anatase TiO2 [I41/amd], Cu on Ti's site, charge -1, spin 1, about D2d symmetry, nucleus: Ti with 6 O at 1.87 to 1.98 Å, 3.74 Å from the atom with the most spin, mean of 4 alike by DFT-HSE06 (remark: hardly checked against measurements for such a metal) -> isotropic hyperfine parameter a for ⁴⁷Ti -1.81 MHz, dipolar hyperfine constant T for ⁴⁷Ti (A∥ = a_iso + 2T) -0.46 MHz